Computed values

* IBr (space group Cmcm): derived from diffusion Monte Carlo on cohesion (with LDA's fixed nodes, against r2SCAN+rVV10) reduction in cohesive energy by diffusion Monte Carlo 0.19 eV per atom
* BaAlSiH (space group P3m1): derived from diffusion Monte Carlo on cohesion (with LDA's fixed nodes, against r2SCAN+rVV10) reduction in cohesive energy by diffusion Monte Carlo 0.25 eV per atom
* antiperovskite Mg3AsN (space group Pm-3m): derived from diffusion Monte Carlo on cohesion (with LDA's fixed nodes, against r2SCAN+rVV10) reduction in cohesive energy by diffusion Monte Carlo 0.28 eV per atom
* Ba2SbI (space group Fm-3m): derived from diffusion Monte Carlo on cohesion (with LDA's fixed nodes, against r2SCAN) reduction in cohesive energy by diffusion Monte Carlo 0.01 eV per atom
* RbClF2 (space group P4/mmm): derived from diffusion Monte Carlo on cohesion (with LDA's fixed nodes, against r2SCAN+rVV10) reduction in cohesive energy by diffusion Monte Carlo 0.17 eV per atom
* Be2PH (space group R-3m): derived from diffusion Monte Carlo on cohesion (with LDA's fixed nodes, against r2SCAN) reduction in cohesive energy by diffusion Monte Carlo 0.23 eV per atom